Computed values

Nb₆CrRu₅ (Cmmm) by DFT-r2SCAN → volume 15.6 A^3/atom
CeYAl₂O₆ (Imm2) by r²SCAN+U → volume 10.5 A^3/atom